Simulation summary

We ran PBE on Ni₂GaBi in Pmn2₁ and found that its longest Bi bond length in the first coordination shell is 3.443 angstrom. We ran PBE+D3(BJ) on demicheleite-(Br) (BiSBr) in Pnma (+3% biaxial strain in the (100) plane) and found that its longest Bi bond length in the first coordination shell is 3.062 angstrom and its perpendicular strain ε⊥ along the (100) normal is -2.466 %. We ran PBE+D3(BJ) on demicheleite-(Cl) (BiSCl) in Pnma (-4.5% uniaxial strain along [010]) and found that its longest Bi bond length in the first coordination shell is 2.925 angstrom and its average transverse strain is 1.599 %.